DFT results

When a free-standing [10-10] nanowire (d = 0.45 nm) of niobium disilicide (NbSi2) [P6222] (9 atoms/cell, cell formula Nb3Si6) is calculated with RPBE on rescaled r2SCAN geometries (remark: partly reconstructed from the ideal cut), the N(E_F) is 0.482 states/(eV atom).
We ran CCSD(T)//ωB97X-D3(BJ) on the gas-phase dissociation SiCl2(NCMe) → SiCl(NCMe) + Cl (NCMe: acetonitrile) (remark: not checked against measurements) and found that its bond dissociation energy at 0 K is 4.14 eV.
We ran optB86b-vdW on r2SCAN geometries on Ti migration by the vacancy mechanism in NiSi [Pnma] (on Ni's site, paired with a vacancy of Ni, axes b < a < c) (remark: not checked against measurements; an upper bound; activation energies built on it missed their lab check) and found that its E_m along [010] is 2.08 eV, its upper bound on the migration barrier for three-dimensional diffusion is 2.53 eV and its maximum saddle-point energy of the dopant-moving jumps, with the lowest dopant–vacancy pair as zero is 0.87 eV.
When an interstitial N atom paired with an interstitial N atom (N_i–N_i) in monoclinic hafnium(IV) oxide (charge +1, spin 1/2, about C1 symmetry, nucleus: N with 1 N at 1.31 Å, 1 O at 1.44 Å and 3 Hf at 2.31 to 2.64 Å, part of the defect, 1.31 Å from the atom with the most spin) is calculated with PBEsol on HSE06 geometries (remark: this charge is never the stable one), the isotropic part of the nitrogen-14 hyperfine tensor is 15.9 MHz, the dipolar hyperfine coupling T of ¹⁴N (A∥ = A_iso + 2T) is 15.1 MHz, the ¹⁴N nuclear quadrupole coupling constant is 5.31 MHz and the spin density integrated over the atom's Voronoi cell is 0.262 electrons.